otherwise clean GaN(10-10), reaction Ga(CH3)2* + H* → GaCH3* + CH4(g) (elimination from an adsorbed fragment; the group's CH3 leaves with the other site's H) at two bonded surface atoms (Ga-H and N-Ga(CH3)2), 1.32 nm² cell
functional: ωB97M-V//r²SCAN+rVV10
remark: not checked against measurements
reaction energy ΔE_r to the isolated products: 1.00 eV
reaction energy to the adsorbed products, before desorption: 0.69 eV
ΔE_des of the gaseous product: 0.31 eV